Calculated properties

Task: estimate the vdW-DF2 result for hexagonal WTaRh6 (space group P-6m2) (remark: doubtful: it includes the strain energy of another functional's geometry).
Answer: E_form -0.28 eV per atom

Q: What does HISS give for cubic Nb3Ni (space group Pm-3n)?
A: The V/N is 16.1 Å^3/atom.

Task: estimate the AM05 result for YVCu2Te4 (space group P2/m).
Answer: density of states within about 0.2 eV of the Fermi energy 0.585 states/eV per atom, near-E_F spin polarization 83.84 % and max. atomic spin moment m_s 2.188 μB

Task: estimate the HSE06 result for Li2MnSnSe4 (space group I-4) (+3% biaxial strain in the (001) plane).
Answer: length of lattice vector a 6.149 angstrom, c-axis lattice parameter 11.11 angstrom, density ρ 3.981 g/cm³, nearest-neighbor distance averaged over all atoms 2.561 angstrom, minimum first-shell distance around Mn 2.564 angstrom and maximum distance from Mn to its first-shell neighbors 2.564 angstrom
In experiments on unstrained Li2MnSnSe4 (orthorhombic), the density is 4.126 g/cm³ (calculated from X-ray cell).

Task: estimate the HSE06 result for Ra2Mg4Se3S3 (space group C2).
Answer: mean nearest-neighbour (NN) distance of sulfur for a coordination number of 2 2.510 angstrom and mean nearest-neighbour (NN) distance of selenium for a coordination number of 2 2.602 angstrom

Q: What does r2SCAN+SOC give for rhombohedral GaAl4PSb4 (space group R3m) (ε_biax = +2% in the (0001) plane)?
A: The V/N is 28.3 Å^3/atom.

Task: estimate the vdW-DF-cx result for tetragonal CaMgSe2 (space group P4/mmm).
Answer: m_e* 0.28 m_e

Q: What does PBEsol give for rhombohedral InB2AlSb4 (space group R3m)?
A: The E_form is 0.37 eV per atom.

Task: estimate the PBEsol+DMFT result for orthorhombic CrAg5 (space group Cmmm).
Answer: maximum long-time d-shell magnetic moment in the paramagnetic phase 4.610 μB and largest instantaneous d-shell magnetic moment 4.655 μB

Task: estimate the HSE06 result for Ba2PdCu (space group R3m).
Answer: min. optical phonon freq. at Γ (imag. as negative) 51.74 cm-1

Q: What does r2SCAN give for LaYCu2Ga2 (space group P-3m1) (on the lattice of LaYCu2Si2)?
A: The calculated electronic band gap is 0.00 eV.

Task: estimate the HSE06 result for Ba2AgCuTe2F2 (space group P-4m2) (at 2 GPa).
Answer: calculated minimum vertical band gap 2.338 eV